DFT results

crystal; symmetry; functional; result
LaPd6Au; P4/mmm, tetragonal; r2SCAN; "shortest Pd–Pd distance 2.74 Å; La–Pd nearest-neighbor distance 2.84 Å; Pd–Au nearest-neighbor distance 2.84 Å"
Mg5Pd6Cu; Immm, orthorhombic; r2SCAN; "Pd 4d projected DOS at the Fermi level (states/eV per Pd atom) 0.17; Cu 3d projected DOS at the Fermi level (states/eV per Cu atom) 0.11"
Mg4In3Ga2; C2/m; r2SCAN; "C11 86.0 GPa; C12 29.6 GPa; C13 41.3 GPa; C22 95.2 GPa; C23 30.9 GPa; C33 68.2 GPa"
SrNbSbO6; P-31c, trigonal; r2SCAN; "conduction-band density-of-states effective mass 1.7 m_e; effective conduction band density of states (300 K) 5.8e+19 per cm³; gap to the next-higher conduction band 0.00 eV; valence-band hole effective mass 6.8 m_e; valence-band density-of-states effective mass 11 m_e; 300 K effective density of valence-band states NV 9.3e+20 per cm³"